Calculated properties

- hexagonal CaPtP (calcium platinum phosphide) in P-6m2, No. 187, (11-20) facet, 4.0 Å film: HSE06 (remark: doubtful: it includes the strain energy of another functional's geometry) surface energy 1.14 J/m2
- tetragonal Sc-Pt-Sn compound ScPt9Sn2 in P4/mmm, No. 123, neutral platinum vacancy (V_Pt) (site 3 of 4), 24-atom cell: PBEsol density of states within about 0.4 eV of the Fermi level 0.490 states/eV per atom
- orthorhombic Ca-Cu-Ga-Al compound Ca2CuGa3Al4 in C222, No. 21, indium at the gallium position (In_Ga) (5-fold site), 1 in 9: HSE06 substitution energy 0.55 eV
- trigonal Ni-In compound Ni2In3 in P-3m1, No. 164, cadmium at the nickel position (Cd_Ni), 1 in 12: HSE12s density of states within about 0.4 eV of the Fermi level 0.238 states/eV per atom